{"compound": "S1 Se1 Te1 Zn3", "space_group": "Cm, no. 8", "system": "+1.12% shear strain between [001] and [010]", "method": "PBEsol+D3(BJ)", "theoretical minimum direct energy gap [eV]": 0.988}
{"compound": "Ba1 Ga2 Te4", "space_group": "Cccm, no. 66", "method": "DD-PBE0", "theoretical minimum direct energy gap [eV]": 1.473}
{"compound": "Al1 N8 Sc6 Y1", "space_group": "Cmmm, no. 65", "method": "GW (G0W0@HSE06)", "theoretical minimum direct energy gap [eV]": 1.228}
{"compound": "As5 B1 Ga4", "space_group": "I-4m2, no. 119", "system": "+2% uniaxial strain along [100], other dimensions held", "method": "HSE06 hybrid DFT", "theoretical minimum direct energy gap [eV]": 1.040, "strain energy per atom [meV per atom]": 3.992, "tension-positive uniaxial stress [GPa]": 3.001}
{"compound": "LaNiBi", "space_group": "F-43m", "system": "+3.6% shear strain between [001] and [110]", "method": "AM05", "theoretical minimum direct energy gap [eV]": 0.676}
{"compound": "pyrite-type ZnO2", "system": "-0.5% biaxial strain in the (110) plane", "method": "HSE06 hybrid DFT", "theoretical minimum direct energy gap [eV]": 4.613}
{"compound": "Bi2VSbO8", "space_group": "I-4", "system": "at 20 GPa", "method": "r2SCAN meta-GGA", "theoretical minimum direct energy gap [eV]": 2.236}
{"compound": "Ga4 P1 Sb3", "space_group": "Cm, no. 8", "system": "-2.4% biaxial strain in the (001) plane, other dimensions held", "method": "HSE06 hybrid DFT", "remark": "doubtful", "theoretical minimum direct energy gap [eV]": 0.232}
{"compound": "Ca2 Mg1 O3", "space_group": "Immm, no. 71", "system": "at 4.5 GPa", "method": "mBEEF", "theoretical minimum direct energy gap [eV]": 5.318}
{"compound": "As1 I1 S1", "space_group": "C2/m, no. 12", "system": "on the lattice of SbSI", "method": "DSH", "theoretical minimum direct energy gap [eV]": 2.090}
{"compound": "RhAsSe", "space_group": "P213", "method": "GW (G0W0@r2SCAN)", "theoretical minimum direct energy gap [eV]": 1.980}
{"compound": "Cd5 Hg1 S3 Se3", "space_group": "P3m1, no. 156", "method": "r2SCAN meta-GGA", "theoretical minimum direct energy gap [eV]": 0.697}